the transition state of the gas-phase reaction Hf(MeCp)2(CH3)2 + cyclo[CH2SiH2CH2SiH2] → Hf(CH2SiH2CH2SiH2(cyclo[CHCHCHCHC(CH3)]))(MeCp)(CH3)2, singlet path; second reactant: a molecular model of a carbosilane ring of two Si; surface modeled: a low-k organosilicate / ωB97X-D3(BJ) (remark: another of the model's groups binds in the highest saddle, which may lie too low) / breaking Hf–C bond length: 2.60 Å / breaking-bond Hf-C MBO: 0.66 / breaking Si–C bond length: 2.01 Å / breaking-bond Si-C MBO: 0.77 / distance between the Hf and C atoms of the bond being made: 2.49 Å / Mayer bond order between the bond-forming Hf and C atoms: 0.47